DFT results

Within r2SCAN meta-GGA, the 12 O atoms (those within 4 Å of the defect) at an O vacancy (charge +2; the missing O was bonded to 1 In and 3 Zn; nearest metals Zn at 2.0 Å, Zn at 2.0 Å, In at 2.4 Å, Zn at 2.5 Å and Zn at 2.9 Å) in amorphous In-Ga-Zn oxide (In:Ga:Zn = 1:3:6) (remark: not checked against measurements; a learned potential made the glass; without the cell's charged background, about 0.2 eV higher per unit of positive charge) is found to have an average defect-induced change in the initial-state O 1s binding energy of the same atoms of 0.23 eV.
Within r2SCAN meta-GGA, the 11 non-hydroxyl O atoms (those within 4 Å of the defect) at interstitial H (charge -1; as a hydroxyl; nearest metals In at 2.6 Å, In at 2.8 Å, In at 2.8 Å, In at 2.8 Å and Ga at 2.8 Å) in amorphous indium gallium oxide with an atomic In:Ga ratio of 2:1 (remark: not checked against measurements; a learned potential made the glass; metals trap two of the electrons, and in HSE06 such forms are almost never as stable as charge +1; includes a lasting rearrangement of the glass; without the cell's charged background, about 0.2 eV higher per unit of positive charge) is found to have an average defect-induced change in the initial-state O 1s binding energy of the same atoms of -0.04 eV.